Computed values

When Na$_2$LiFe$_3$O$_6$ [C2/m] is calculated with DFT (r2SCAN) (remark: doubtful: the cell and its end members may not have kept one structure), the ΔE$_{mix}$ vs. R$\bar{3}$m NaFeO$_2$ and R$\bar{3}$m LiFeO$_2$ is 16.95 meV atom⁻¹.